formula; space group; theory; bulk modulus B [GPa]
monoclinic LaZnF₅; C2/c, monoclinic; r2SCAN meta-GGA; 80.9